Calculated properties

| Compound | Symmetry | System | Functional | Remark | Result | expt. |
|---|---|---|---|---|---|---|
| LiSrZnF6 | P312 | (11-20) surface, 10.3 Å film | HSE06 | - | calculated band gap 0.00 eV | - |
| HfN (hafnium(III) nitride) | P6_3/mmc, no. 194 | (10-10) facet, 8.1-Å-thick slab | r²SCAN | - | surface energy 2.23 J/m² | - |
| Sn2PbCaTe3S | C2/m, no. 12 | - | MACE-MPA-0 (machine-learned potential) | - | formation energy -0.66 eV per atom | - |
| CuAg12Au3 | P4/mmm, no. 123 | point defect Pd_Au (site 1 of 2), 1-in-6 replacement | HSE06 | - | substitution energy -0.23 eV | - |
| (110) PdRhScMg surface | F-43m, no. 216 | 4.5-Å-thick slab | PET-MAD-S 1.6 (machine-learned potential) | - | surface energy 1.45 J/m² | - |
| (10-10) AlCoTi surface | P6_3/mmc, no. 194 | 10.8-Å-thick slab | EAM (force field) | - | surface energy 1.64 J/m² | - |
| PdPtTe3S | - | point defect Cu_Pt in a sheet, 1-in-4 replacement | LDA | - | substitution energy 1.20 eV | - |
| ZnPd2Zr3 | P4mm, no. 99 | point defect In_Pd (13-fold site), 1-in-8 replacement | LDA | doubtful: it includes the strain energy of another functional's geometry | substitution energy 1.48 eV | - |
| Ni9CeSi2 | I4_1/amd, no. 141 | point defect Co_Ni (12-fold site), 1-in-18 replacement | SevenNet-l3i5 (machine-learned potential) | - | substitution energy 0.18 eV | - |
| YSi2 | - | (10-11) film, about 8 Å thick, with Ga for the outermost Si | N12 | - | density of states within about 0.2 eV of the Fermi level 0.453 states/eV per atom | - |
| ordered In0.25Al0.75P0.75As0.25 | Pmm2, no. 25 | - | LDA | - | calculated widest gap near the Fermi level 1.306 eV; calculated gap between filled and empty levels 1.306 eV | - |
| NiZrSi | Imm2, no. 44 | point defect Nb_Zr (site 1 of 2), 1-in-8 replacement | r2SCAN+rVV10 | doubtful: it includes the strain energy of another functional's geometry | substitution energy 0.67 eV | - |
| InAuNi2Sb | P3m1, no. 156 | point defect Ni_i⁰, 45-atom supercell | LDA | - | density of states within about 0.4 eV of the Fermi level 0.462 states/eV per atom | - |
| ordered In0.6Ga0.4As0.6P0.2Sb0.2 | Cm, no. 8 | - | GGA-PBEsol | - | calculated band gap 0.00 eV | - |
| (11-20) ordered Mg0.4Cd0.6Te surface | R3m, no. 160 | 6.9-Å-thick slab | r²SCAN | - | surface energy 0.34 J/m² | - |
| A15 BiNb3 | - | point defect Sn_Bi, 1-in-8 replacement | r²SCAN | - | density of states within about 0.4 eV of the Fermi level 0.728 states/eV per atom | - |
| zinc-blende GaP | F-43m | - | DD-PBE0 | - | calculated widest gap near the Fermi level 2.148 eV; calculated gap between filled and empty levels 2.148 eV | band gap = 2.24 eV (p-type) |
| VMoN2 | P-6m2 | (11-20) surface, 5.6 Å film | EV93 | - | density of states within about 0.2 eV of the Fermi level 0.719 states/eV per atom | - |
| Ag5CuAl4 | Pm | neutral Ag-on-Al antisite (site 4 of 4), 40-atom cell | r²SCAN | - | mean outward shift of the defect site's first shell of neighbours 0.029 Å; largest shift of a host atom 0.080 Å | - |
| Nb2CSe2 | - | point defect Si_C in a sheet, 1-in-9 replacement | SG4 | - | density of states within about 0.4 eV of the Fermi level 0.222 states/eV per atom | - |
| Heusler InPd2Sc | - | - | r²SCAN | - | density of states within about 0.2 eV of the Fermi level 0.469 states/eV per atom; mean Fermi velocity 6.788 10⁵ m/s | - |
| NbZrTe4 | C2/m, no. 12 | - | PBEsol+DMFT | - | largest lasting moment of a d shell in the paramagnet 0.257 μB; largest instantaneous moment of a d shell 1.779 μB | - |
| TaZr3Se7Te | Cm, no. 8 | ultrathin sheet, 1-layer | HSE06+D3(BJ) | - | calculated band gap 0.00 eV | - |
| L10 NiFe | P4/mmm | V substituting for Ni, 25% V | MS-PBEl | doubtful | density of states within about 0.4 eV of the Fermi level 0.777 states/eV per atom; spin polarisation near the Fermi level -50.75 %; net spin moment of the cell 10.02 μB; largest spin moment on one atom 2.590 μB | - |